Simulation summary

DFT (PBE) gives CoZn4O5 (Immm) a magnetic moment per atom of 0.30 μB/atom.

DFT (PBEsol) gives the (010) TaNbB2 surface (Amm2, orthorhombic) (9.8 Å thick) an electronic DOS in a window of about ±0.2 eV centered on the Fermi energy of 0.501 states/eV per atom.

r2SCANh gives Mg2Zn2HF7 (Cm, monoclinic) (remark: doubtful: it includes the strain energy of another functional's geometry) a ΔH_mix relative to MgZnF4 (P-421m) and MgZnH4 (P-421m) of -18.83 meV/atom.

DFT (PBEsol) predicts that the (11-20) delta-WN surface (5.7 Å thick) has a ⟨dNN⟩ of 2.092 Å, a slab thickness between the outermost nuclei of 4.103 Å and a closest atom–atom distance of 2.072 Å.

DFT (PBEsol) gives the (11-20) NaBa3N surface (P6_3/mmc, hexagonal) (16.7 Å thick) an electronic DOS in a window of about ±0.2 eV centered on the Fermi energy of 0.822 states/eV per atom.

r2SCAN meta-GGA gives chalcopyrite CuInTe2 a formation energy from the elements of -0.37 eV/atom. Experimentally, it has a formation enthalpy of -107.1 kJ/mol.

rev-vdW-DF2 gives a two-dimensional (2D) nanosheet of SnGeSe2 (P2_1/m, monoclinic) (thickness of 2 layers) an electron affinity (EA) of 4.22 eV.

PBE+D3(BJ) gives a two-dimensional (2D) nanosheet of Al2SeS (R3m, rhombohedral) (number of layers: 1) a cleavage energy of 0.28 J/m^2.

DFT (PBEsol) gives the (10-10) surface of Si2CGe (P63mc) (8.8 Å film) a ⟨dNN⟩ of 2.023 Å, a slab thickness between the outermost nuclei of 9.300 Å and a closest atom–atom distance of 1.822 Å.

r2SCAN meta-GGA gives O_N in InBNSb (R3m, rhombohedral) (1 out of 7) an electronic DOS in a window of about ±0.4 eV centered on the Fermi energy of 0.131 states/eV per atom.

BLYP gives the (100) WMoGe2Si2 surface (C2/m, monoclinic) (16.2 Å thick) an electronic DOS in a window of about ±0.2 eV centered on the Fermi energy of 0.452 states/eV per atom.

DFT (PBEsol) gives As_Ge (site 5 of 7) in Sn3Si4Ge7 (Cm, monoclinic) (dopant: As, 7.14%) (remark: doubtful: the k-mesh, or the interpolation on it, may be too coarse) a lattice parameter a of 17.67 Å, a lattice parameter b of 4.130 Å, a c-axis length of 10.04 Å, an average nearest-neighbor distance at the 4-coordinate dopant site of 2.533 Å and a change in cell volume per atom of 0.622 %.